Computed values

Formula & Space group & System & Method & Result \\
\hline
bismuth selenoiodide & Pnma & (0 1 0) facet, 8.4 Å film & LDA & mean nearest-neighbour distance 2.766 Å; z_max − z_min of the slab's atomic positions 6.889 Å; closest atom–atom distance 2.652 Å \\
ordered NiSe₀.₅S₀.₅ & P6̄m2 & (112̄0) facet, 5.4 Å film & PBE & mean nearest-neighbour distance 2.286 Å; z_max − z_min of the slab's atomic positions 3.720 Å; closest atom–atom distance 2.250 Å \\
In₂Zn₂S₅ & P6₃mc & nanosheet, 1 layer & PBE+D3(BJ) & mean nearest-neighbour distance 2.391 Å; z_max − z_min of the atomic positions 12.67 Å; lattice parameter a 3.858 Å \\
ordered Ta₀.₂₅Nb₀.₇₅N & Imm2 & (1 0 0) facet, 7.4 Å film & PBEsol & mean nearest-neighbour distance 2.091 Å; z_max − z_min of the slab's atomic positions 5.874 Å; closest atom–atom distance 1.993 Å \\
GaAlLu₂B₈ & Amm2 & (0 1 0) facet, 13.8 Å film & r2SCAN & mean nearest-neighbour distance 1.960 Å; z_max − z_min of the slab's atomic positions 12.83 Å; closest atom–atom distance 1.707 Å \\
HfPtGe2 & Pmn21 & (100) surface, 5.8 Å film & PBE & mean nearest-neighbour distance 2.627 Å; z_max − z_min of the slab's atomic positions 4.512 Å; closest atom–atom distance 2.436 Å \\
Si₅CGe₄ & Imm2 & (1 0 0) facet, 3.7 Å film & PBEsol & mean nearest-neighbour distance 2.136 Å; z_max − z_min of the slab's atomic positions 2.748 Å; closest atom–atom distance 1.796 Å \\
Nb4S4Te3Se & - & sheet & PBEsol & mean nearest-neighbour distance 2.539 Å; z_max − z_min of the atomic positions 3.873 Å; lattice parameter a 6.653 Å; b lattice parameter 12.00 Å; average nearest-neighbor distance around Se (CN = 3) 2.589 Å; average nearest-neighbor distance around Te (CN = 3) 2.828 Å \\
silicon diphosphide & Pbam & nanosheet, 1 layer & PBE+D3(BJ) & mean nearest-neighbour distance 2.258 Å; z_max − z_min of the atomic positions 5.581 Å; lattice parameter a 3.438 Å; b lattice parameter 9.739 Å \\
HgCd₂SeTe₂ & P3m1 & (112̄0) facet, 4.5 Å film & PBEsol & mean nearest-neighbour distance 2.661 Å; z_max − z_min of the slab's atomic positions 2.945 Å; closest atom–atom distance 2.570 Å \\
tetragonal strontium titanate & - & (1 0 0) facet, 8.2 Å film & LDA & mean nearest-neighbour distance 1.974 Å; z_max − z_min of the slab's atomic positions 7.406 Å; closest atom–atom distance 1.745 Å \\
Ti₅C₂N₃ & C2/m & (1 0 0) facet, 6.7 Å film & PBEsol & mean nearest-neighbour distance 2.001 Å; z_max − z_min of the slab's atomic positions 6.027 Å; closest atom–atom distance 1.938 Å \\
SnSSe & Cm & nanosheet, 2 layers & r²SCAN+D3(BJ) & mean nearest-neighbour distance 2.615 Å; z_max − z_min of the atomic positions 9.406 Å; mean layer spacing 6.165 Å \\
aluminum antimonide & - & (110) thin film, about 9 Å thick, with N for the outermost Sb & PBEsol & mean nearest-neighbour distance 2.156 Å; z_max − z_min of the atomic positions 4.677 Å; minimum distance d_min from a substitution site to any atom in the rest of the slab 1.843 Å \\
MgPd & - & (110) film, about 9 Å thick, with Al for the outermost Mg & PBE & mean nearest-neighbour distance 2.652 Å; z_max − z_min of the atomic positions 6.571 Å; minimum distance d_min from a substitution site to any atom in the rest of the slab 2.617 Å \\
ordered Ga₀.₂Al₀.₈As & Imm2 & (1 0 0) facet, 8.0 Å film & PBEsol & mean nearest-neighbour distance 2.437 Å; z_max − z_min of the slab's atomic positions 6.538 Å; closest atom–atom distance 2.422 Å \\
gold & - & (110) thin film, about 13 Å thick, with Pd for the outermost Au & PBEsol & mean nearest-neighbour distance 2.743 Å; z_max − z_min of the atomic positions 11.01 Å; minimum distance d_min from a substitution site to any atom in the rest of the slab 2.670 Å \\
NaCl-type lanthanum monoselenide & - & (0 0 1) facet, 9.2 Å film & PBE & mean nearest-neighbour distance 2.967 Å; z_max − z_min of the slab's atomic positions 6.426 Å; closest atom–atom distance 2.868 Å \\
cupric oxide & P4₂/mmc & (1 0 1) facet, 5.0 Å film & PBEsol & mean nearest-neighbour distance 1.849 Å; z_max − z_min of the slab's atomic positions 3.542 Å; closest atom–atom distance 1.824 Å \\
zircon-type ZrSiO₄ & - & (1 1 0) facet, 9.3 Å film & LDA & mean nearest-neighbour distance 1.713 Å; z_max − z_min of the slab's atomic positions 8.794 Å; closest atom–atom distance 1.622 Å \\
C40 niobium disilicide & P6₄22 & (0001) facet, 11.0 Å film & PBE & mean nearest-neighbour distance 2.591 Å; z_max − z_min of the slab's atomic positions 8.896 Å; closest atom–atom distance 2.563 Å \\
HfWTe8 & P422 & (100) surface, 19.8 Å film & PBE & mean nearest-neighbour distance 2.870 Å; z_max − z_min of the slab's atomic positions 17.41 Å; closest atom–atom distance 2.840 Å \\
ZrNF & F-43m & (110) surface, 3.6 Å film & PBEsol & mean nearest-neighbour distance 2.044 Å; z_max − z_min of the slab's atomic positions 2.604 Å; closest atom–atom distance 1.987 Å \\
Sn₂TiSe₆ & R3̄ & nanosheet, 1 layer & PBE+D3(BJ) & mean nearest-neighbour distance 2.623 Å; z_max − z_min of the atomic positions 3.152 Å; lattice parameter a 6.498 Å \\